Simulation summary

compound & space group & system & theory & electron affinity χ [eV] \\
\hline
Ca$_{2}$Co$_{3}$O$_{8}$ (001) surface & P$\bar{1}$, triclinic & outermost layer Ca, subsurface 4 O, from the bulk band edges & r2SCAN+U & 1.53 \\
LiSr$_{4}$Si$_{4}$N$_{8}$F (100) surface & P4nc, tetragonal & outermost layer SrSi, subsurface N, from the bulk band edges & HSE06 & -0.18 \\